First-principles data

Q: What does r2SCAN-D4//ωB97X-D3(BJ) give for the gas-phase ion-pair formation e⁻ + B(NMe2)2 → B(NMe2)⁺ + NMe2⁻ + e⁻ (remark: not checked against measurements)?
A: The thermochemical threshold energy at 0 K is 11.04 eV.